Calculated properties

- CaO2(001) covered by IrO2(110): r2SCAN+rVV10 with HSE06 band edges (remark: this method failed a lab check: a barrier's change between two metals on one substrate) E_c − E_F at the interface 4.16 eV, E_F − E_v at the interface 0.948 eV
- SnO2(100) covered by Ti2AlN(10-10), lattice match 2: r2SCAN+rVV10 with HSE06 band edges (remark: this method failed a lab check: a barrier's change between two metals on one substrate) E_c − E_F at the interface -0.669 eV, E_F − E_v at the interface 3.52 eV
- ZnTe(110)–TiAl interface: r2SCAN with HSE06 band edges (remark: this method failed a lab check: a barrier's change between two contacts on one III–V crystal; this method failed a lab check: a barrier's change between two nitrides or other such compounds on Si or Ge) E_c − E_F at the interface 1.10 eV, E_F − E_v at the interface 0.864 eV
- Pnma Ru4Si3(001) on I4/mmm Th2N2Te(102): r2SCAN+rVV10 with HSE06 band edges (remark: this method failed a lab check: a barrier's change between two metals on one substrate) E_c − E_F at the interface 1.36 eV, E_F − E_v at the interface 0.690 eV
- Fm-3m AcH2(111) on P63mc BeO(11-20): r2SCAN+rVV10 with HSE06 band edges (remark: this method failed a lab check: a barrier's change between two metals on one substrate) E_c − E_F at the interface 3.86 eV, E_F − E_v at the interface 5.74 eV
- CdSe(10-10)–PtSi interface: r2SCAN with HSE06 band edges (remark: this method failed a lab check: a barrier's change between two contacts on one III–V crystal; this method failed a lab check: a barrier's change between two nitrides or other such compounds on Si or Ge) E_c − E_F at the interface 0.257 eV, E_F − E_v at the interface 1.16 eV
- MgO(100) covered by ZrSi2(010): r2SCAN+rVV10 with HSE06 band edges (remark: this method failed a lab check: a barrier's change between two metals on one substrate) E_c − E_F at the interface 2.34 eV, E_F − E_v at the interface 4.36 eV
- hexagonal GaN(0001)A covered by hexagonal La(0001): r2SCAN+rVV10 with HSE06 band edges (remark: this method failed a lab check: a barrier's change between two metals on one substrate) E_c − E_F at the interface 1.58 eV, E_F − E_v at the interface 1.62 eV
- P4/mmm TiAl(101) on F-43m BAs(110): r2SCAN+rVV10 with HSE06 band edges (remark: this method failed a lab check: a barrier's change between two metals on one substrate) E_c − E_F at the interface 1.11 eV, E_F − E_v at the interface 0.645 eV
- SrO(100) covered by Nb3Sn(100): r2SCAN+rVV10 with HSE06 band edges (remark: this method failed a lab check: a barrier's change between two metals on one substrate) E_c − E_F at the interface 1.09 eV, E_F − E_v at the interface 3.68 eV
- cubic CuI(111)A covered by Au(111), lattice match 3: r2SCAN+rVV10 with HSE06 band edges (remark: this method failed a lab check: a barrier's change between two metals on one substrate) E_c − E_F at the interface 1.85 eV, E_F − E_v at the interface 0.703 eV
- ML WSi2N4 on an Al(111) electrode: r2SCAN+rVV10 with HSE06 band edges (remark: this method failed a lab check: a barrier's change between two contacts, against spectra) E_c − E_F at the interface 0.800 eV, E_F − E_v at the interface 1.89 eV
- film of Nb(110) on ZrO2(−111) (baddeleyite type): r2SCAN+rVV10 with HSE06 band edges E_c − E_F at the interface 1.26 eV
- V(110) on YF3(010) (β-YF3 structure): r2SCAN+rVV10 with HSE06 band edges E_c − E_F at the interface 3.29 eV
- ML InSe on a NbS2 electrode: r2SCAN+rVV10 with HSE06 band edges (remark: this method failed a lab check: a barrier's change between two contacts, against spectra) E_c − E_F at the interface 1.81 eV, E_F − E_v at the interface 0.598 eV
- ML GaS on a NiAl(110) electrode: r2SCAN+rVV10 with HSE06 band edges (remark: this method failed a lab check: a barrier's change between two contacts, against spectra) E_c − E_F at the interface 1.10 eV, E_F − E_v at the interface 2.17 eV
- AuI(001) covered by Ti2AlN(0001): r2SCAN+rVV10 with HSE06 band edges (remark: this method failed a lab check: a barrier's change between two metals on one substrate) E_c − E_F at the interface 0.890 eV, E_F − E_v at the interface 1.21 eV
- Si(001)–NbB2 interface: r2SCAN with HSE06 band edges (remark: this method failed a lab check: a barrier's change between two nitrides or other such compounds on Si or Ge) E_c − E_F at the interface 0.423 eV, E_F − E_v at the interface 0.696 eV
- film of V(110) on orthorhombic perovskite-type LaScO3(001): r2SCAN+rVV10 with HSE06 band edges E_c − E_F at the interface 1.13 eV
- SrS(100) covered by Ba2Nb5O9(001): r2SCAN+rVV10 with HSE06 band edges (remark: this method failed a lab check: a barrier's change between two metals on one substrate) E_c − E_F at the interface 1.65 eV, E_F − E_v at the interface 1.77 eV
- ML Sb2Te3 on a 1T-TaSe2 electrode: r2SCAN+rVV10 with HSE06 band edges (remark: this method failed a lab check: a barrier's change between two contacts, against spectra) E_c − E_F at the interface 0.417 eV, E_F − E_v at the interface 0.317 eV
- AlN(10-10) covered by WN(10-10): r2SCAN+rVV10 with HSE06 band edges (remark: this method failed a lab check: a barrier's change between two metals on one substrate) E_c − E_F at the interface 3.29 eV, E_F − E_v at the interface 2.36 eV
- AlSb(110) covered by TaN(11-20) [P-62m], lattice match 2: r2SCAN+rVV10 with HSE06 band edges (remark: this method failed a lab check: a barrier's change between two metals on one substrate) E_c − E_F at the interface 1.02 eV, E_F − E_v at the interface 0.530 eV
- ZrCl2(0001) covered by PdTe2(0001): r2SCAN+rVV10 with HSE06 band edges (remark: this method failed a lab check: a barrier's change between two metals on one substrate) E_c − E_F at the interface 1.17 eV, E_F − E_v at the interface 0.197 eV
- rhombohedral CuAlO2(01-12) covered by Ti(10-10): r2SCAN+rVV10 with HSE06 band edges (remark: this method failed a lab check: a barrier's change between two metals on one substrate) E_c − E_F at the interface 1.21 eV, E_F − E_v at the interface 2.28 eV
- BP(110) covered by TiW(110) [bcc (110)]: r2SCAN+rVV10 with HSE06 band edges (remark: this method failed a lab check: a barrier's change between two metals on one substrate) E_c − E_F at the interface 0.957 eV, E_F − E_v at the interface 0.993 eV
- CdSe(000-1)–Ag interface: r2SCAN with HSE06 band edges (remark: this method failed a lab check: a barrier's change between two contacts on one III–V crystal; this method failed a lab check: a barrier's change between two nitrides or other such compounds on Si or Ge) E_c − E_F at the interface -0.169 eV, E_F − E_v at the interface 1.58 eV [experimental value: Ag on CdSe: Schottky barrier for electrons = 0.43 eV (298 K, vacuum-cleaved surface, photoresponse)]
- SiGe(001)–ZrN interface: r2SCAN with HSE06 band edges (remark: this method failed a lab check: a barrier's change between two nitrides or other such compounds on Si or Ge) E_c − E_F at the interface 0.688 eV, E_F − E_v at the interface 0.346 eV
- InF3(10-14) covered by LiZn(110): r2SCAN+rVV10 with HSE06 band edges (remark: this method failed a lab check: a barrier's change between two metals on one substrate) E_c − E_F at the interface -0.0428 eV, E_F − E_v at the interface 6.48 eV
- t-ZrO2(100) covered by IrO2(100): r2SCAN+rVV10 with HSE06 band edges (remark: this method failed a lab check: a barrier's change between two metals on one substrate) E_c − E_F at the interface 2.72 eV, E_F − E_v at the interface 2.97 eV
- Im-3m Fe(110) on I-42d CuGaTe2(110): r2SCAN+rVV10 with HSE06 band edges (remark: this method failed a lab check: a barrier's change between two metals on one substrate) E_c − E_F at the interface 0.561 eV, E_F − E_v at the interface 0.639 eV
- BeTe(110)–Al interface: r2SCAN with HSE06 band edges (remark: this method failed a lab check: a barrier's change between two contacts on one III–V crystal; this method failed a lab check: a barrier's change between two nitrides or other such compounds on Si or Ge) E_c − E_F at the interface 1.22 eV, E_F − E_v at the interface 1.19 eV